At the r²SCAN level, Cu4Se3 in P63/m shows a computed band gap of 0.00 eV.